Calculated properties

formula	space group	case	functional	remark	result	observed
monoclinic Hg$_2$Zn$_2$SeTe$_3$	No. 6	neutral vacant Zn site (Vac$_{\mathrm{Zn}}$) (site 2 of 4), 32-atom supercell, referenced to the pure elements	MACE-MPA-0 (machine-learned potential)	-	formation energy E$_f$ 1.26 eV	-
chalcopyrite ZnGeP2	I-42d	Ru substituting for Zn, 1 in 8	MACE-MPA-0 (machine-learned potential)	-	substitution energy E$_{sub}$ 0.49 eV	-
tetragonal Cd$_3$Zn$_2$SeTe$_4$	No. 119	(100) facet, film thickness 4.4 Å	LDA	doubtful: it includes the strain energy of another functional's geometry	E$_{surf}$ 0.36 J/m2	-
tetragonal NpFe$_2$Ge$_2$	No. 139	(100) facet, film thickness 4.0 Å	PET-OMat-S (machine-learned potential)	-	E$_{surf}$ 1.05 J/m2	-
tetragonal Sc$_3$Pd$_2$Ni	No. 123	neutral vacant Ni site (Vac$_{\mathrm{Ni}}$), 24-atom supercell, referenced to the pure elements	HSE06	doubtful: it includes the strain energy of another functional's geometry	formation energy E$_f$ 1.49 eV	-
half-Heusler MgCuSb	F-43m	neutral Sb interstitial, 24-atom cell	r2SCAN	doubtful: a label or description may not fit the structure that was computed	density of states within about 0.4 eV of the Fermi energy 0.222 states/eV per atom	-
hexagonal Sc$_4$SnBiN$_2$	No. 187	(11$\bar{2}$0) facet, film thickness 8.3 Å	LDA	-	density of states within about 0.2 eV of the Fermi energy 0.659 states/eV per atom	-
rock-salt CdS	No. 225	Fe substituting for Cd (Fe$_{\mathrm{Cd}}$), substitution level 1/27	SevenNet-l3i5 (machine-learned potential)	-	substitution energy E$_{sub}$ 1.19 eV	-
rhombohedral Ba$_2$NH	No. 160	C substituting for N (C$_{\mathrm{N}}$), substitution level 1/7	MACE-MPA-0 (machine-learned potential)	-	substitution energy E$_{sub}$ 3.15 eV	-
tetragonal ZrTi$_2$Fe$_3$	No. 123	Co substituting for Fe (Co$_{\mathrm{Fe}}$) (next to 6 Fe, 4 Ti and 4 Zr), substitution level 1/12	BEEF-vdW	-	density of states within about 0.4 eV of the Fermi energy 0.621 states/eV per atom; spin polarization near the Fermi level 12.60 %; largest on-site spin moment 0.812 Bohr magnetons	-
tetragonal MgHfSb	No. 129	(001) facet, film thickness 7.3 Å	r2SCAN+SOC	-	E$_{surf}$ 0.60 J/m2	-
tetragonal SrCaMg$_2$Co$_2$Ga$_4$	No. 123	-	r2SCAN+rVV10	-	calculated bandgap 0.00 eV	-
rhombohedral La$_4$Ti$_3$O$_{12}$	No. 148	Mn substituting for Ti (Mn$_{\mathrm{Ti}}$) (site 2 of 2), substitution level 1/6	PBEsol	doubtful: differences from other cells or methods may come from unequal k-meshes, smearings or other settings	largest on-site spin moment 2.402 Bohr magnetons	-
purple plague (AuAl$_2$)	No. 225	Cu substituting for Al (Cu$_{\mathrm{Al}}$), substitution level 1/32	r2SCAN	-	unit-cell edge length a 6.005 Å; mean dopant-site bond length (CN = 4) 2.646 Å; lattice volume change on a per-atom basis -0.243 %	-
orthorhombic PuAl$_4$	No. 74	-	LDA	not the ground state; doubtful: it includes the strain energy of another functional's geometry	enthalpy of formation -0.27 eV per atom	formation enthalpy = -181 kJ/mol
triclinic Sn$_2$Ge$_4$SeTe$_5$	No. 1	neutral vacant Sn site (Vac$_{\mathrm{Sn}}$) (next to 1 Se and 5 Te), 24-atom simulation cell	LDA	-	calculated max. energy gap near E$_F$ 0.405 eV; calculated HOMO-LUMO gap 0.000 eV	-